With DD-PBE0 on HSE06 geometries, we obtain for the $\mathrm{B_{Mg}}$–$\mathrm{Na_{Mg}}$ center in periclase (MgO) (charge +1, spin 1/2, about C1 symmetry, nucleus: Mg with 6 O at 2.02 to 2.15 Å, 2.02 Å from the atom with the most spin) (remark: the isotropic part lacks core polarization) an A$_{iso}$(²⁵Mg) of 3.55 MHz and an axial component b of the ²⁵Mg hyperfine tensor (A$_∥$ = A$_{iso}$ + 2b) of -0.45 MHz.